DFT results

When VCoGe in Pnma, #62 is calculated with MS2, the density of states within about 0.4 eV of the Fermi level is 0.713 states/eV per atom.

When NbW3S7Se in P3m1, #156 ((0001)-plane biaxial strain: +1.5%, cell clamped out of plane) is calculated with r²SCAN+D3(BJ), the density of states within about 0.4 eV of the Fermi level is 0.204 states/eV per atom.

We ran DFT-PBEsol on Zr4NiGa in P4/mcc, #124 (P = 6 GPa) and found that its density of states within about 0.4 eV of the Fermi level is 1.159 states/eV per atom.

When Ti12Cu3Ni in I4/mmm, #139 (uniaxial strain ε = +2% along [110]) is calculated with optB88-vdW, the density of states within about 0.4 eV of the Fermi level is 1.101 states/eV per atom.